{"compound": "MnFeCo2", "space_group": "No. 123", "method": "DFT (r2SCAN)", "density [g/cm³]": 8.27, "energy above competing phases [meV/atom]": 15, "cohesive energy [eV/atom]": 4.54, "states at Fermi level [per eV per atom]": 0.32}
{"compound": "Ca3Si2O7", "space_group": "No. 14", "system": "P interstitial", "method": "r2SCAN, against HSE06's band edges", "defect's donor level, below the conduction-band bottom [eV]": 2.69, "defect's acceptor level, above the valence-band top [eV]": 3.74, "defect's deepest level, from the nearer band edge [eV]": 2.98}